compound & space group & theory & result \\
\hline
MgCoB & #129 & MACE-MPA-0 (machine-learned potential) & shear modulus (Hill average) 66.77 GPa; Young's modulus (Hill average) 159.4 GPa; elastic constant C11 173.8 GPa; elastic constant C12 34.03 GPa; elastic constant C13 57.55 GPa; elastic constant C33 136.1 GPa \\
MgRu$_{2}$Ge$_{2}$ & #139 & PET-OMAD-S (machine-learned potential) & shear modulus (Hill average) 32.75 GPa; Young's modulus (Hill average) 90.64 GPa; elastic constant C11 187.8 GPa; elastic constant C12 96.58 GPa; elastic constant C13 104.5 GPa; elastic constant C33 183.8 GPa \\
Ga$_{2}$Al$_{2}$BP$_{5}$ & #8 & GFN1-xTB (tight binding) & shear modulus (Hill average) 40.62 GPa; Young's modulus (Hill average) 104.0 GPa; highest zone-centre vibration of the computed cell 562.5 cm⁻¹; Poisson's ratio (Hill average) 0.281; Vickers hardness (empirical estimate) 6.133 GPa; longitudinal speed of sound in a polycrystal 6.648 km/s \\
SrCaYAgSe$_{4}$ & #10 & HSE & shear modulus (Hill average) 26.71 GPa; Young's modulus (Hill average) 68.81 GPa; energy of mixing from Ca2YAgSe4 and Sr2YAgSe4 in the P2/m structure -12.56 meV/atom; Poisson's ratio (Hill average) 0.288; longitudinal speed of sound in a polycrystal 4.216 km/s; transverse speed of sound in a polycrystal 2.300 km/s \\